compound	symmetry	case	method	γ_surf [J m-2]
B4MnTh	#55	(010) facet	DFT-r2SCAN	2.38